Calculated properties

OsIn3 (space group P42/mnm) was studied in r2SCAN, where its density equals 9.761 g/cm³, its mean distance to the nearest neighbour equals 2.674 Å, its lattice constant a equals 7.033 Å, its lattice constant c equals 7.356 Å and its mean distance from the Os site to its 9 nearest neighbours equals 2.779 Å.
Mg3Y3RhCuZn (space group P-62m) was studied in r2SCAN, where its density equals 4.901 g/cm³, its mean distance to the nearest neighbour equals 2.821 Å, its lattice constant a equals 7.445 Å and its lattice constant c equals 8.067 Å.
Si20H46N2O2Zn2 (space group P-1) was studied in HSE06+D3, where its density equals 1.301 g/cm³, its mean distance to the nearest neighbour equals 1.515 Å, its lattice constant a equals 10.04 Å, its lattice constant b equals 10.96 Å, its lattice constant c equals 11.20 Å and its mean distance from the Si site to its first shell of neighbours equals 1.587 Å.
Ti7Pb (space group I4/mmm) was studied in r2SCAN, where its density equals 6.245 g/cm³, its mean distance to the nearest neighbour equals 2.865 Å, its lattice constant a equals 4.061 Å, its lattice constant c equals 17.48 Å and its mean distance from the Pb site to its 12 nearest neighbours equals 3.007 Å.
Within HSE06, ordered Hg0.2Zn0.8S0.6Se0.4 (space group Imm2) is found to have a density of 5.330 g/cm³, a mean distance to the nearest neighbour of 2.405 Å, a lattice constant a of 3.961 Å, a lattice constant b of 3.978 Å, a lattice constant c of 28.32 Å and a mean distance from the Hg site to its 4 nearest neighbours of 2.592 Å.
Within PBEsol, Sr3ZnO4 (space group Pm-3m) is found to have a density of 5.271 g/cm³, a mean distance to the nearest neighbour of 2.490 Å, a lattice constant a of 4.981 Å and a mean distance from the Zn site to its 6 nearest neighbours of 2.490 Å.
Within r2SCAN+rVV10, Ge2Al2S5 (space group P-3m1) is found to have a density of 3.531 g/cm³, a mean distance to the nearest neighbour of 2.500 Å, a lattice constant a of 3.601 Å, a lattice constant c of 15.05 Å and a mean distance from the Al site to its 3 nearest neighbours of 2.335 Å.
Within rev-vdW-DF2, AlSF (space group P-1) is found to have a density of 2.547 g/cm³, a mean distance to the nearest neighbour of 1.994 Å, a lattice constant a of 3.573 Å, a lattice constant b of 5.437 Å, a lattice constant c of 5.744 Å and a mean distance from the S site to its 3 nearest neighbours of 2.319 Å.
Experimentally, Zn2P2O7 (α, C2/c) has a density of 4.1 g/cm³ (directly measured density). Within r2SCAN, Zn2P2O7 (space group P21/c) is found to have a density of 4.262 g/cm³, a mean distance to the nearest neighbour of 1.605 Å, a lattice constant a of 4.530 Å, a lattice constant b of 9.760 Å, a lattice constant c of 5.434 Å and a β of the conventional cell of 98.74 °.
Within r2SCAN+D3(BJ), NbMo3S7Se (space group Cm) is found to have a density of 5.112 g/cm³, a mean distance to the nearest neighbour of 2.419 Å, a lattice constant a of 25.19 Å, a lattice constant b of 3.232 Å, a lattice constant c of 5.600 Å and a β of the conventional cell of 102.8 °.
Within HSE06, NaBiSn2O6 (space group C2/m) is found to have a density of 5.656 g/cm³, a mean distance to the nearest neighbour of 2.043 Å, a lattice constant a of 11.18 Å, a lattice constant b of 5.636 Å, a lattice constant c of 5.697 Å and a β of the conventional cell of 112.3 °.
InNiF3 (space group Pm-3m) was studied in HSE06, where its density equals 5.517 g/cm³, its mean distance to the nearest neighbour equals 2.225 Å, its lattice constant a equals 4.109 Å and its mean distance from the In site to its 12 nearest neighbours equals 2.905 Å.